Within rSCAN, rock salt aluminum monophosphide (Fm-3m) (remark: doubtful) is found to have an electronic DOS in a window of about ±0.4 eV centered on the Fermi energy of 0.302 states/eV per atom.